Computed values

According to HSE06 ΔSCF on r²SCAN+rVV10 geometries, a surface Al atom (bonded to 5 O, and to N of the adsorbate; 1.9 Å below the adsorbate-free surface's top heavy atom) beside intact adsorbed NH3 on am-Al2O3 with a surface OH concentration of 7.2 per nm² (coverage 0.90 × 10¹⁴ cm⁻²) (remark: one small patch, and a learned potential made the glass; the surface is metastable, as it has a lower form; its calibration, in a metal, may not carry over) has a core-level Al 2p3/2 binding energy (from the vacuum level of the adsorbate-free surface, calibrated to one measured line) of 79.81 eV.